1. Hg2Ge2AsP3 (space group #5), C(As): HSE06 transition level ε(0/-) measured from the VBM 0.00 eV, transition level ε(0/-) measured down from the CBM 0.49 eV
2. BiNiTeO6 (space group #163): r2SCAN distance to the convex hull 0.0 meV atom⁻¹, cohesive energy 4.10 eV/atom, crystallographic density D_x 7.20 g/cc, spin-orbit-corrected formation energy per atom -1.115 eV/atom